Simulation summary

According to r2SCAN+rVV10, parallel bilayer GaS with AbbA BccB stacking (1 GPa pressure applied perpendicular to the layers, first letter is the lowest site, anion sites in capitals) (remark: not checked against measurements) has a d_int (distance between the layers' facing atomic planes) of 3.035 Å, a potential step (top vacuum minus bottom vacuum) of -15.5 mV, a rigid-layer shear mode frequency of 19.8 cm-1, an interlayer breathing mode of rigid layers of 37.6 cm-1, a ⟨φ⟩_top − ⟨φ⟩_bottom (layer averages of the electrostatic potential at the atoms) of -15.9 mV and a bottom-to-top interlayer electron transfer Δn of 0.79 ×10¹² cm⁻².
At the LAK on r2SCAN geometries level, an O atom (bonded to 3 Ga; 2.69 Å from the defect) (the lower in coupling of 2 such) at an O vacancy holding one H (charge +1; as H on metal; the missing O was bonded to 3 Ga; nearest metals Ga at 2.0 Å, Ga at 2.0 Å, Ga at 2.2 Å, Ga at 3.1 Å and Ga at 3.3 Å) in a-Ga2O3 (remark: such values missed their lab check; a learned potential made the glass) shows a C_Q (e²qQ/h) of ¹⁷O of 5.80 MHz.
According to HISS, a Si dangling bond (backed by three Si) with added OH near the HfSiO4/Si(001) interface (0.7 Å beneath the top (001) surface of Si in contact with HfSiO4, interface 1) (remark: one site in one model; shallow levels aren't counted; a lower structure may be missing; its depth differs with its charge) has a stable charge state throughout the Si band gap of 0.00 e.
At the HSE06 on r2SCAN+rVV10 geometries level, polar orthorhombic (Pca21) Hf0.5Zr0.5O2 with Ca on 6.25% of the cation sites and compensating vacancies on 3.12% of the O sites ((111) film at +2% biaxial strain, one quasi-random Hf15Zr15Ca2O62 cell, lowest unconstrained path found for polarization reversal in 32 formula units) shows a calculated band gap (at the transition state) of 5.10 eV.